Simulation summary

- aluminium arsenide (F4̄3m), Si_Al substitutional defect at a 30° Shockley partial with Al core, Burgers vector 1/6⟨112⟩, line along ⟨110⟩, glide plane (111), core structure: glide set, with its core atoms paired along the line, one defect per 16.1 Å of line: r²SCAN shortest bond length of Si at the dislocation core in the +1 charge state 2.37 Å, Loewdin partial charge of the silicon atom at the dislocation core, for overall defect charge +1 0.21 e, distance from the dislocation core center to the most stable site, q = +1 0.6 Å, excess Voronoi volume, in the undecorated dislocation core, of the lowest-energy site for defect charge +1 1.9 %